* rock-salt LaN (Fm-3m): r²SCAN+rVV10 ΔEf -1.58 eV atom⁻¹ [lab value: formation enthalpy = -302 kJ/mol (rock salt)]
* Ag5AlO2 (P-3m1): r2SCAN ΔEf -1.07 eV atom⁻¹